Computed values

Calculations on Au6Ag2Zn3 (C2/m) with SG4 yield a theoretical band gap of 0.00 eV. With HSE06, we obtain for the (0 1 0) surface of In₅NP₃As (Cm) (film 6.1 angstroms in thickness) a theoretical band gap of 1.50 eV. Calculations on the (112̄0) surface of intermetallic LaRuCo₂ (R3m) (film 8.3 angstroms in thickness) with HSE06 yield a theoretical band gap of 0.00 eV. With HSEsol, we obtain for the (1 0 0) surface of calcium copper arsenide (CaCu₂As₂) (P4/nmm) (film 6.2 angstroms in thickness) a theoretical band gap of 0.00 eV. With HSE06, we obtain for the (112̄0) surface of strontium hafnium phosphide (SrHfP₂) (R3m) (film 9.6 angstroms in thickness) a theoretical band gap of 0.27 eV. Calculations on a film with its surfaces parallel to the (0001) planes of intermetallic VSn₂ (ca. 7 Å thick) with HSE12s yield a theoretical band gap of 0.00 eV. With PBEsol, we obtain for intermetallic Zr₅IrGa₂ (I4/mmm) a theoretical band gap of 0.00 eV. Calculations on a nanosheet of BiSb₃Se₄Te₂ (Cm) (N = 3 layers) with HSE06@PBE yield a theoretical band gap of 0.98 eV. With PBEsol+DMFT, we obtain for the (100) surface of CoNiCu (P4/nmm) (4.9 Å film) a theoretical band gap of 0.00 eV. With r2SCAN, we obtain for InMnVF6 (P312) (remark: doubtful: the cells may differ in a second way, such as a distortion that only some of them made, so their differences needn't come from the stated change) a theoretical band gap of 0.00 eV. With HSE06, we obtain for the (112̄0) surface of barium zinc antimonide (BaZn₂Sb₂) (P3̄m1) (film 4.5 angstroms in thickness) a theoretical band gap of 1.64 eV. With vdW-DF2, we obtain for the (1 0 0) surface of intermetallic NiCu₂Al (I4/mmm) (film 5.3 angstroms in thickness) a theoretical band gap of 0.00 eV. With HSE06, we obtain for the (11-20) surface of AgAuPdSn (P3m1) (9.2 Å film) a theoretical band gap of 0.00 eV. Calculations on the (1 1 0) surface of manganese ruthenium cobalt silicide (MnRuCoSi) (F4̄3m) (film 8.1 angstroms in thickness) with TM yield a theoretical band gap of 0.00 eV. Calculations on the (1 1 0) surface of ordered Mg₀.₅Cd₀.₅S (Pmc2₁) (film 14.1 angstroms in thickness) with HSE06 yield a theoretical band gap of 3.23 eV. Calculations on KNa₂YBrCl₅ (P1) with LDA yield a theoretical band gap of 4.71 eV.